DFT results

compound & symmetry & system & method & remark & result \\
\hline
Nb$_{3}$Mo$_{4}$ & R3m & neutral Mo$_\text{Nb}$ (site 3 of 3), in the molybdenum-rich limit, using a cell of 28 atoms & DFT-HSE06 & doubtful: it includes the strain energy of another functional's geometry & defect formation energy -0.11 eV \\
WMo2S5Te & Cm & sheet, 2 layers & r²SCAN+D3(BJ) & doubtful & electron affinity 3.73 eV \\
MgCu2SiSe4 & I-42m & (100) surface, 14.2 Å film & DFT-PBEsol & - & electron affinity 4.80 eV \\
O3-LiCrO$_{2}$ & - & P$_\text{O}$, 1 of 14 replaced & DFT-HSE06 & not the ground state & calculated widest gap near the Fermi level 2.291 eV; calculated gap between filled and empty levels 0.000 eV; net spin moment of the cell 20 μB; largest spin moment on one atom 2.884 μB \\
TiVRuSi2 & Pmc21 & - & DFT-PBEsol & - & density of states within about 0.4 eV of the Fermi level 0.876 states/eV per atom \\
Zr3Rh2PdAl2In & Amm2 & - & DFT-PBEsol & - & density of states within about 0.4 eV of the Fermi level 0.494 states/eV per atom; highest zone-centre vibration of the computed cell 329.3 cm⁻¹; energy of mixing from Zr3Rh2PdAl3 and Zr3Rh2PdIn3 in the P-62m structure -3.573 meV/atom \\
Sn$_{3}$Ge$_{3}$Se$_{4}$Te$_{2}$ & Cm & As$_\text{Te}$ (next to 4 Ge and 2 Sn), 12.5% As substitution & DFT-PBEsol & - & calculated gap between filled and empty levels 0.000 eV \\
ScHfRhZn & P4mm & - & DFT (LDA) & - & energy of formation -0.63 eV per atom \\